Computed values

| Compound | Space group | Method | Remark | Result | experimental value |
|---|---|---|---|---|---|
| LiMg2Pd5B2 | P4/mbm, No. 127 | DFT (r2SCAN) | - | density 7.68 g/cm^3; energy relative to competing phases 102 meV per atom; cohesive energy per atom 4.23 eV atom⁻¹; electronic density of states at the Fermi level N(E_F) 0.28 per eV per atom | - |
| KAuI2 | I-42m | r²SCAN+rVV10 | - | computed band gap 2.5 eV | - |
| ZnGeP2S6 | P3 | r²SCAN+D4 | - | computed E_g (direct) 2.21 eV | - |
| Y2CH | I41/amd | DFT (r2SCAN) | - | density 4.80 g/cm^3; energy relative to competing phases 67 meV per atom; cohesive energy per atom 5.06 eV atom⁻¹; electronic density of states at the Fermi level N(E_F) 0.26 per eV per atom | - |
| Cd3(SeO3)2(SeO4) | P21 | r²SCAN with independent particles and HSE06's gap, where absorption reaches 1 per μm | by direct transitions alone, 0.16 eV above the indirect gap | photon energy at which the absorption coefficient reaches 1 μm⁻¹ 5.13 eV | - |
| Cs2S2O5 | C2/c, No. 15 | r²SCAN+rVV10 | - | net spin moment 0.0 Bohr magnetons per atom | - |
| ordered Ta0.4Nb0.6 | I4/mmm, No. 139 | DFT (r2SCAN) | - | daylight transmission through a film of thickness 10 nm 30 % | - |
| MgGa2Te4 | I-4, No. 82 | r²SCAN+rVV10, averaged at 300 K | - | avg. m_h* 0.82 m_0 | - |
| YIrP | P-6m2 | DFT (PBE) | - | density 9.09 g/cm^3; energy relative to competing phases 52 meV per atom; cohesive energy per atom 6.16 eV atom⁻¹; electronic density of states at the Fermi level N(E_F) 0.69 per eV per atom | - |
| PuCl4 | I4_1/amd, No. 141 | r²SCAN+rVV10 | - | formation energy per atom -2.1 eV atom⁻¹ | - |
| NbOCl3 | P-421m | the Bethe-Salpeter equation (on r²SCAN's bands) | - | total oscillator strength per unit volume of the lowest-energy bright exciton 0.50 per nm³; ΔE_ST 376.4 meV; oscillator strength of the first bright exciton along its strongest polarization direction 0.8 per nm³; Bethe-Salpeter binding energy E_b of the first singlet exciton 1.765 eV; energy of the first bright exciton relative to the lowest singlet exciton 413 meV | - |
| LaOs2Ge2 | I4/mmm, No. 139 | DFT (r2SCAN) | - | formation energy per atom -0.5 eV atom⁻¹ | - |
| Ba3CaP2Br2 | Cm, No. 8 | r²SCAN+rVV10 | - | V/N 34 Å³/atom | - |
| Ag2GaSe2I | Cc, No. 9 | r²SCAN+rVV10 | - | electron band mass 0.14 m_0 | - |
| AgO | P4_2/mmc, No. 131 | DFT (PBEsol) | - | room-temperature resistivity 77 μΩ·cm | - |
| α-V2O5 | Pmmn | r²SCAN+rVV10 | - | density 3.50 g/cm^3; cohesive energy per atom 5.94 eV atom⁻¹ | density 3.357 g/cm³, cohesive energy 5.6292 eV per atom (0 K) |